With r2SCAN, we obtain for CuAu II an absorption cross section per particle volume (C_abs/V) for a small sphere immersed in water, 400 to 700 nm of 30 μm²/μm³ and an absorption cross section per particle volume (C_abs/V) for a small sphere immersed in water, 700 to 1350 nm of 1.5 μm²/μm³.
Calculations on Mg2ZnSi2 [P-1] with r2SCAN yield a Si–Si nearest-neighbor distance of 2.36 angstrom, a Zn–Si nearest-neighbor distance of 2.47 angstrom and a Mg–Si nearest-neighbor distance of 2.71 angstrom.
With r2SCAN, we obtain for Ca3Pd2Zn2P4 [P-3m1] a Pd–P nearest-neighbor distance of 2.34 angstrom, a Zn–P nearest-neighbor distance of 2.44 angstrom, a Ca–P nearest-neighbor distance of 2.95 angstrom and a Ca–Pd nearest-neighbor distance of 3.13 angstrom.
Calculations on LaCo2In [Pmma] with r2SCAN yield a lanthanum 5d occupation number per atom of 2.4, an EF-referenced center of mass of the occupied La 5d partial DOS of -2.30 eV, a lanthanum 4f occupation number per atom of 0.2, an EF-referenced center of mass of the occupied La 4f partial DOS of -1.57 eV, a cobalt 3d occupation number per atom of 7.7 and an EF-referenced center of mass of the occupied Co 3d partial DOS of -2.70 eV.
Calculations on magnesium orthosilicate (Mg2SiO4) [I-42d] with r2SCAN yield an electron density-of-states effective mass of 0.42 mₑ, a 300 K effective density of conduction-band states NC of 6.7e+18 cm^-3, an energy separation to the next conduction band of 3.21 eV, a mh* of 5.5 mₑ, a hole DOS effective mass of 14 mₑ and a VB effective density of states at 300 K of 1.3e+21 cm^-3.
Calculations on YMgCo2Ge2 [P-3m1] with r2SCAN yield a Co–Ge nearest-neighbor distance of 2.42 angstrom, a Mg–Co nearest-neighbor distance of 2.58 angstrom and an Y–Ge nearest-neighbor distance of 3.02 angstrom.
With r2SCAN+rVV10 shifted to the HSE06 gap, we obtain for C12H9N3O2S [P-1] a threshold energy for direct absorption of 1 per micrometer of 3.93 eV, a theoretical offset of the absorption onset above the band gap of 0.08 eV, a threshold energy for direct absorption of 10 per micrometer of 3.96 eV, a 589 nm absorption coefficient due to k-conserving transitions of 0.00 per μm and a maximum theoretical PV efficiency for a 0.5-micrometer-thick absorber (direct absorption only) of 0.1 %.
With r2SCAN, we obtain for Sc2ZrSn [P4/mmm] an imaginary part of the interband dielectric function at 3 eV of 9.8 and an imaginary part of the interband dielectric function at 5 eV of 10.
Calculations on bilayer Ruddlesden–Popper La3Ni2O7 [Cmcm] with r2SCAN+U yield an imaginary part of the interband dielectric function at 0.5 eV of 5.7, an imaginary part of the interband dielectric function at 0.75 eV of 7.4, an imaginary part of the interband dielectric function at 1 eV of 2.9, an imaginary part of the interband dielectric function at 1.25 eV of 1.9, an imaginary part of the interband dielectric function at 1.5 eV of 1.6 and an imaginary part of the interband dielectric function at 2 eV of 1.5.
Calculations on Sc2Zn5In [Cmcm] with r2SCAN yield an average Sc Bader charge of 1.53 e, an average Zn Bader charge of -0.42 e and an average In Bader charge of -0.95 e.
Calculations on CuMg2Cl6 [C2/m] with r2SCAN+rVV10 shifted to the HSE06 gap yield a theoretical offset of the absorption onset above the band gap of 0.16 eV, a threshold energy for direct absorption of 10 per micrometer of 2.50 eV, a 589 nm absorption coefficient due to k-conserving transitions of 0.00 per μm and a maximum theoretical PV efficiency for a 0.5-micrometer-thick absorber (direct absorption only) of 12.5 %.
Calculations on Ba2PtTiO6 [Fm-3m] with r2SCAN shifted to the HSE06 gap yield a RI (long-wavelength limit) of 2.44, an electronic contribution to the dielectric constant of 5.94, an optical constant n at 589 nm of 2.58, a threshold energy for direct absorption of 1 per micrometer of 2.66 eV, a theoretical offset of the absorption onset above the band gap of 0.18 eV and a threshold energy for direct absorption of 10 per micrometer of 3.55 eV.